Computed values

A (111)-oriented surface of Nb4Ge2C (No. 227) was studied in r2SCAN, where its surface energy equals 2.02 J/m2. Within r2SCAN, a (102)-oriented surface of Ba2O (No. 129) is found to have a surface energy of 0.30 J/m2. A (010)-oriented surface of Ba3BiRu2O9 (No. 15) was studied in r2SCAN, where its surface energy equals 0.68 J/m2. Within r2SCAN, a (11-22)-oriented surface of BaYPd8B2 (No. 191) is found to have a surface energy of 1.38 J/m2. A (110)-oriented surface of Na5TbMo4O16 (No. 88) was studied in r2SCAN, where its surface energy equals 0.59 J/m2. The (112) surface of Y8WNi8Bi7 (F-43m) was studied in r2SCAN, where its surface energy equals 1.21 J/m2. Within r²SCAN+rVV10, a (11-20)-oriented surface of gamma-indium monoselenide is found to have a surface energy of 0.76 J/m2. Within r2SCAN, a (01-12)-oriented surface of Ba3SrNb2O9 (No. 164) is found to have a surface energy of 0.70 J/m2. Within r2SCAN, a (11-1)-oriented surface of Sc15ZrMo8O48 (No. 1) (remark: may be polar) is found to have a surface energy of 0.88 J/m2. Within r2SCAN, the (2-1-13) surface of Rh4AlGe3 (R3) is found to have a surface energy of 1.45 J/m2. A (310)-oriented surface of AgMgGaSe3 (No. 20) was studied in r²SCAN+rVV10, where its surface energy equals 0.52 J/m2. The (100) surface of Cu8In7AlSe8S8 (C2) was studied in r2SCAN, where its surface energy equals 0.46 J/m2. A (010)-oriented surface of MgCd2Te3 (No. 9) was studied in r2SCAN, where its surface energy equals 0.30 J/m2. Within r2SCAN, a (101)-oriented surface of MgCu6Al6 (No. 71) is found to have a surface energy of 1.31 J/m2. A (01-15)-oriented surface of Y3Se2 (No. 166) was studied in r2SCAN, where its surface energy equals 0.62 J/m2. Within r²SCAN+rVV10, a (01-18)-oriented surface of BiAsTeSe2 (No. 160) is found to have a surface energy of 0.36 J/m2.